{"formula": "Cu Σ3(111) GB + O_i (site 3, 3× cell)", "xc": "r²SCAN (relaxing)", "mean segregation energy ΔE_seg per point defect [eV]": -0.248, "specific grain-boundary energy [J/m²]": -0.222, "excess volume ΔV/A [Å]": 0.633, "grain boundary specific resistivity [fΩ m²]": 1.895}
{"formula": "2-fold supercell of the Σ3(112) molybdenum grain boundary containing carbon in interstice 1 and sulfur in interstice 3", "xc": "PET-MAD (a learned potential)", "mean segregation energy ΔE_seg per point defect [eV]": -0.338, "specific grain-boundary energy [J/m²]": 0.14, "excess volume ΔV/A [Å]": 0.804}
{"formula": "(11-22) grain boundary of ruthenium whose interstitial holes 2 and 3 are both filled by C", "xc": "PET-MAD (a learned potential, grain ang: 18, relaxed ang: 13)", "mean segregation energy ΔE_seg per point defect [eV]": -0.834, "specific grain-boundary energy [J/m²]": -0.607, "excess volume ΔV/A [Å]": 0.384}
{"formula": "Σ5(210) grain boundary in Cu with C at interstitial site 3 and a vacancy at the loose site (2-fold supercell)", "xc": "PET-MAD (a learned potential)", "mean segregation energy ΔE_seg per point defect [eV]": -0.735, "specific grain-boundary energy [J/m²]": 0.812, "excess volume ΔV/A [Å]": 0.395}
{"formula": "S-doped Cu Σ17(223) grain boundary (interstitial site 1)", "xc": "PET-MAD (a learned potential)", "mean segregation energy ΔE_seg per point defect [eV]": 0.239, "specific grain-boundary energy [J/m²]": 0.858, "excess volume ΔV/A [Å]": 0.701}
{"formula": "Mo Σ13(510) GB (structure 2) with one O interstitial at site 1", "xc": "PET-MAD (a learned potential)", "mean segregation energy ΔE_seg per point defect [eV]": -1.92, "specific grain-boundary energy [J/m²]": 1.43, "excess volume ΔV/A [Å]": 0.356}
{"formula": "(10-11) ruthenium grain boundary containing an interstitial oxygen impurity in cavity 3", "xc": "DFT (r2SCAN)", "mean segregation energy ΔE_seg per point defect [eV]": -0.63, "specific grain-boundary energy [J/m²]": -0.194, "excess volume ΔV/A [Å]": 0.630, "grain boundary specific resistivity [fΩ m²]": 0.6641}
{"formula": "vacancy-containing Σ3(111) Cu grain boundary (large-volume atomic site vacant)", "xc": "PET-MAD (a learned potential)", "mean segregation energy ΔE_seg per point defect [eV]": -1.19, "excess volume ΔV/A [Å]": -0.000267}